Computed values

- amorphous SiO2 with 4.1 OH per nm², reaction O-[C3H9Si]* + CoCp2 → O-Co(C5H5)* + [C3H9Si]C5H5 (CoCp2 = bis(cyclopentadienyl)cobalt) at a full inhibitor layer of (dimethylamino)trimethylsilane (bound by SiMe3(NMe2) + H* → SiC3H9* + C2H7N; 2.8 per nm²), less one molecule per cell,, 1.45 nm² cell, gas at 10 Pa: transition-state theory on HSE06-D3(BJ)//r²SCAN+rVV10 (remark: not checked against measurements; a structure isn't fully relaxed; from a constrained structure, not a true saddle; one patch of a glass that a learned potential made; the slab has a lower form; with estimated vibrations) log10(k/s⁻¹) from the adsorbed state at 250 °C -23.3
- a-Si3N4 with an areal density of 4.3 per nm² for NH2 and 4.3 per nm² for NH, reaction N-H* + Mo(cht)(CO)3 → N-Mo(CO)3(cht·H)* (Mo(cht)(CO)3 = tricarbonyl(cycloheptatriene)molybdenum), supercell area 1.16 nm², p_gas = 10 Pa: transition-state theory on rev-vdW-DF2//r²SCAN+rVV10 (remark: this method missed its lab check on sticking probabilities; a higher saddle may lie on the way; a lower path may exist; its edge-sharing tetrahedra may be unusually reactive; one patch of a glass that a learned potential made; the slab has a lower form; with estimated vibrations) log10(k/s⁻¹) from the adsorbed state at 250 °C -3.6
- pristine W(110), reaction [C6H5N]H* + HfCp2Cl2 → [C6H5N]Hf(C5H5)2Cl* + HCl (HfCp2Cl2 = dichlorobis(cyclopentadienyl)hafnium) at a full inhibitor layer of aniline (bound by aniline → C6H6N* + ½ H2; 2.0 per nm²), supercell area 1.48 nm², p_gas = 10 Pa: transition-state theory on optB88-vdW//r²SCAN+rVV10 (remark: not checked against measurements; from a constrained structure, not a true saddle; with estimated vibrations) log10(k/s⁻¹) from the adsorbed state at 250 °C 3.0
- a-HfO2 with an OH site density of 6.7 sites/nm², reaction SiPh(OMe)3 → SiPh(OMe)2* + OMe* (SiPh(OMe)3 = trimethoxy(phenyl)silane), supercell area 1.19 nm², p_gas = 10 Pa: transition-state theory on rev-vdW-DF2//r²SCAN+rVV10 (remark: this method missed its lab check on sticking probabilities; a lower path may exist; a proton moves first, over the path's highest saddle; includes a surface proton's move; one patch of a glass that a learned potential made; other bonds change too) log10(k/s⁻¹) from the adsorbed state at 250 °C 12.5
- pristine Ru(0001), reaction [C2H5O]* + Ru(EtCp)2 → EtCp* + [C2H5O]Ru(EtCp) (Ru(EtCp)2 = bis(ethylcyclopentadienyl)ruthenium) at a full inhibitor layer of ethanol (bound by EtOH → C2H5O* + ½ H2; 5.7 per nm²), less one molecule per cell,, supercell area 1.57 nm², p_gas = 10 Pa: transition-state theory on optB88-vdW//r²SCAN+rVV10 (remark: not checked against measurements; from a constrained structure, not a true saddle; with estimated vibrations) log10(k/s⁻¹) from the adsorbed state at 250 °C -13.8
- amorphous Al2O3 with 7.2 OH per nm², reaction MoO2Br2 → MoO2Br* + Br* at a full inhibitor layer of acetylacetone (enol) (bound by Hacac + OH* → C5H7O2* + H2O; 3.6 per nm²), less one molecule per cell,, 1.11 nm² cell, gas at 10 Pa: transition-state theory on HSE06-D3(BJ)//r²SCAN+rVV10 (remark: not checked against measurements; from a constrained structure, not a true saddle; one patch of a glass that a learned potential made; the slab has a lower form; with estimated vibrations) log10(k/s⁻¹) from the adsorbed state at 400 °C 4.1